First-principles data

crystal & space group & system & method & remark & specific surface energy [J/m²] \\
\hline
Sc$_{6}$Zr$_{2}$O(100) surface & C2/m, No. 12 & thickness t = 17.4 Å & HSE06 & doubtful: it includes the strain energy of another functional's geometry & 1.36 \\
Ni$_{6}$In$_{2}$N(111) surface & Fm$\bar{3}$m, No. 225 & thickness t = 17.3 Å & LDA & doubtful: it includes the strain energy of another functional's geometry & 1.73 \\